Calculated properties

r2SCAN meta-GGA gives Ru6Sc5Sb (space group Immm) a number of electrons in occupied 5p states per Sb atom of 3.2 and an occupied Sb 5p band center relative to the Fermi level of -4.54 eV.

r2SCAN meta-GGA gives InLa3C (space group Pm-3m) a number of electrons in occupied 5d states per La atom of 1.9, a number of electrons in occupied 4f states per La atom of 0.2, an occupied La 4f band center relative to the Fermi level of -1.12 eV, a number of electrons in occupied 5s states per In atom of 1.3, an occupied In 5s band center relative to the Fermi level of -4.82 eV and a number of electrons in occupied 5p states per In atom of 2.4.

r2SCAN meta-GGA gives La2Mg7 (space group R-3m) a number of electrons in occupied 5d states per La atom of 2.8, an occupied La 5d band center relative to the Fermi level of -1.13 eV, a number of electrons in occupied 4f states per La atom of 0.1 and an occupied La 4f band center relative to the Fermi level of -0.69 eV.

r²SCAN+rVV10 gives orthorhombic silicon(IV) sulfide (space group Ibam) a number of electrons in occupied 3p states per Si atom of 2.1, a number of electrons in occupied 3p states per S atom of 4.5 and an occupied S 3p band centre relative to the VBM of -2.58 eV.

r2SCAN meta-GGA predicts that AuCuV4C2 (space group P-6m2) has a number of electrons in occupied 2p states per C atom of 3.3 and an occupied C 2p band center relative to the Fermi level of -4.65 eV.

r²SCAN+rVV10 gives AgAtCl5 (space group P-1) a number of electrons in occupied 4d states per Ag atom of 9.5, an occupied Ag 4d band centre relative to the VBM of -3.56 eV, a number of electrons in occupied 6p states per At atom of 3.8, a number of electrons in occupied 3p states per Cl atom of 5.4 and an occupied Cl 3p band centre relative to the VBM of -2.47 eV.

r2SCAN meta-GGA gives Cs4OsO4 (space group I4/m) a number of electrons in occupied 5p states per Cs atom of 5.9, an occupied Cs 5p band centre relative to the VBM of -9.54 eV, a number of electrons in occupied 5d states per Os atom of 5.7, an occupied Os 5d band centre relative to the VBM of -3.50 eV, a number of electrons in occupied 2p states per O atom of 5.1 and an occupied O 2p band centre relative to the VBM of -3.37 eV.

r²SCAN+U gives Ba2Sr6Cu5Co3O24 (space group P2) a number of electrons in occupied 2p states per O atom of 5.0 and an occupied O 2p band center relative to the Fermi level of -2.26 eV.

r²SCAN+rVV10 predicts that C12H12N2O2 (space group P2_1/c) has a number of electrons in occupied 2p states per N atom of 3.6 and an occupied N 2p band centre relative to the VBM of -3.60 eV.

r2SCAN meta-GGA gives TiLa3N4 (space group Pmn2_1) a number of electrons in occupied 2p states per N atom of 4.0 and an occupied N 2p band center relative to the Fermi level of -3.60 eV.

r2SCAN meta-GGA predicts that Sn4PdRhSr2 (space group Amm2) has a number of electrons in occupied 5p states per Sn atom of 2.9 and an occupied Sn 5p band center relative to the Fermi level of -2.76 eV.

r²SCAN+U predicts that LiCu2BP2O10H2 (space group P2_12_12_1) has a number of electrons in occupied 3p states per P atom of 1.1, an occupied P 3p band centre relative to the VBM of -5.37 eV, a number of electrons in occupied 2p states per O atom of 5.1 and an occupied O 2p band centre relative to the VBM of -3.25 eV.

r2SCAN meta-GGA predicts that Mg3IrBi (space group Pmma) has a number of electrons in occupied 5d states per Ir atom of 8.8, an occupied Ir 5d band center relative to the Fermi level of -2.06 eV, a number of electrons in occupied 6s states per Bi atom of 1.9, an occupied Bi 6s band center relative to the Fermi level of -11.14 eV, a number of electrons in occupied 6p states per Bi atom of 4.2 and an occupied Bi 6p band center relative to the Fermi level of -2.89 eV.

r2SCAN meta-GGA predicts that GaZn2Cu8 (space group Immm) has a number of electrons in occupied 3d states per Cu atom of 9.8, an occupied Cu 3d band center relative to the Fermi level of -3.26 eV, a number of electrons in occupied 3d states per Zn atom of 10, an occupied Zn 3d band center relative to the Fermi level of -7.48 eV, a number of electrons in occupied 4s states per Ga atom of 1.4 and an occupied Ga 4s band center relative to the Fermi level of -7.23 eV.

r2SCAN meta-GGA gives Nb2AgBa3O9 (space group C2/m) a number of electrons in occupied 4d states per Ag atom of 9.4, an occupied Ag 4d band centre relative to the VBM of -3.29 eV, a number of electrons in occupied 5p states per Ba atom of 5.9, an occupied Ba 5p band centre relative to the VBM of -11.33 eV, a number of electrons in occupied 4d states per Nb atom of 2.6 and an occupied Nb 4d band centre relative to the VBM of -4.06 eV.

r2SCAN meta-GGA predicts that PaPt3 (space group P63/mmc) has a number of electrons in occupied 6d states per Pa atom of 3.3, an occupied Pa 6d band center relative to the Fermi level of -4.21 eV, a number of electrons in occupied 5f states per Pa atom of 1.7, an occupied Pa 5f band center relative to the Fermi level of -2.70 eV, a number of electrons in occupied 5d states per Pt atom of 8.8 and an occupied Pt 5d band center relative to the Fermi level of -3.83 eV.

r2SCAN meta-GGA gives Ru3MoZr4 (space group P4/mmm) a number of electrons in occupied 4d states per Zr atom of 2.9, an occupied Zr 4d band center relative to the Fermi level of -2.39 eV, a number of electrons in occupied 4d states per Mo atom of 5.4, an occupied Mo 4d band center relative to the Fermi level of -1.52 eV, a number of electrons in occupied 4d states per Ru atom of 7.4 and an occupied Ru 4d band center relative to the Fermi level of -2.49 eV.

r2SCAN meta-GGA predicts that Mn2SmGe2 (space group I4/mmm) has a number of electrons in occupied 5d states per Sm atom of 2.2, an occupied Sm 5d band center relative to the Fermi level of -2.68 eV, a number of electrons in occupied 3d states per Mn atom of 5.6, an occupied Mn 3d band center relative to the Fermi level of -3.14 eV, a number of electrons in occupied 4s states per Ge atom of 1.4 and an occupied Ge 4s band center relative to the Fermi level of -9.26 eV.

r2SCAN meta-GGA gives In3RhMg2 (space group P6_3/mmc) a number of electrons in occupied 4d states per Rh atom of 8.6, an occupied Rh 4d band center relative to the Fermi level of -2.14 eV, a number of electrons in occupied 5s states per In atom of 1.1, an occupied In 5s band center relative to the Fermi level of -6.08 eV, a number of electrons in occupied 5p states per In atom of 2.6 and an occupied In 5p band center relative to the Fermi level of -3.42 eV.

r2SCAN meta-GGA gives BiPd4As (space group C2/c) a number of electrons in occupied 4s states per As atom of 1.7, an occupied As 4s band center relative to the Fermi level of -11.66 eV, a number of electrons in occupied 4p states per As atom of 3.4 and an occupied As 4p band center relative to the Fermi level of -4.47 eV.

r2SCAN meta-GGA gives zinc monosulfide (space group P3m1) a number of electrons in occupied 3d states per Zn atom of 10, an occupied Zn 3d band centre relative to the VBM of -6.13 eV, a number of electrons in occupied 3p states per S atom of 5.2 and an occupied S 3p band centre relative to the VBM of -2.63 eV.

r2SCAN meta-GGA gives Ba2Cu3GaSn4 (space group P-4m2) a number of electrons in occupied 5p states per Ba atom of 6.0, an occupied Ba 5p band center relative to the Fermi level of -13.52 eV, a number of electrons in occupied 3d states per Cu atom of 9.8, an occupied Cu 3d band center relative to the Fermi level of -2.94 eV, a number of electrons in occupied 4s states per Ga atom of 1.2 and an occupied Ga 4s band center relative to the Fermi level of -6.57 eV.

r2SCAN meta-GGA gives Bi2YF11 (space group Ibam) a number of electrons in occupied 4d states per Y atom of 0.9, an occupied Y 4d band center relative to the Fermi level of -3.99 eV, a number of electrons in occupied 6s states per Bi atom of 1.4, an occupied Bi 6s band center relative to the Fermi level of -8.15 eV, a number of electrons in occupied 6p states per Bi atom of 0.9 and an occupied Bi 6p band center relative to the Fermi level of -5.18 eV.

r2SCAN meta-GGA predicts that PtSrKO3 (space group C2/m) has a number of electrons in occupied 3p states per K atom of 6.0, an occupied K 3p band center relative to the Fermi level of -12.98 eV, a number of electrons in occupied 5d states per Pt atom of 8.0, an occupied Pt 5d band center relative to the Fermi level of -3.45 eV, a number of electrons in occupied 2p states per O atom of 5.1 and an occupied O 2p band center relative to the Fermi level of -3.01 eV.